Compound & System & Functional & Combined contribution of all carbon atoms to the net spin magnetisation [electrons] & Combined contribution of all magnesium atoms to the net spin magnetisation [electrons] & Combined contribution of all oxygen atoms to the net spin magnetisation [electrons] & Combined contribution of all silicon atoms to the net spin magnetisation [electrons] \\
\hline
4H-SiC & Mg$_\text{Si}$–O$_\text{C}$ complex, 4H phase, S = 1/2 center at the C h site and Si k site, net charge -1 e, local symmetry close to Cs & r2SCAN on HSE06 geometries & 0.27 & 0.00 & 0.03 & 0.70 \\